With r2SCAN+rVV10, for the best-conducting or the mean polarisation, we obtain for SnInNa2 in Pmmm, orthorhombic a lowest plasmon energy (best-conducting or mean polarization) of 3.24 eV.
Calculations on L21 AlPd2Sc with r2SCAN, for the best-conducting or the mean polarisation yield a lowest plasmon energy (best-conducting or mean polarization) of 12.77 eV.
Calculations on PdY3 in Pnma, orthorhombic with r2SCAN, for the best-conducting or the mean polarisation (remark: above a zero of ε1 at 0.33 eV that is too damped to count) yield a lowest plasmon energy (best-conducting or mean polarization) of 12.13 eV.
With r2SCAN, for the best-conducting or the mean polarisation, we obtain for ZnAl in R-3m a lowest plasmon energy (best-conducting or mean polarization) of 14.44 eV.
With r2SCAN, for the best-conducting or the mean polarisation, we obtain for BiHgLi5 in R3m, rhombohedral (wavelength: 555, thickness: 10) (remark: above a zero of ε1 at 2.05 eV that is too damped to count) a lowest plasmon energy (best-conducting or mean polarization) of 11.39 eV.
With r2SCAN, for the best-conducting or the mean polarisation, we obtain for ScHf3Ni2 in Fmm2 a lowest plasmon energy (best-conducting or mean polarization) of 16.10 eV.
With r2SCAN, for the best-conducting or the mean polarisation, we obtain for InCdMg2 in I4/mmm, tetragonal a lowest plasmon energy (best-conducting or mean polarization) of 10.67 eV.
Calculations on rutile NbO2 with r2SCAN, for the best-conducting or the mean polarisation yield a lowest plasmon energy (best-conducting or mean polarization) of 2.96 eV.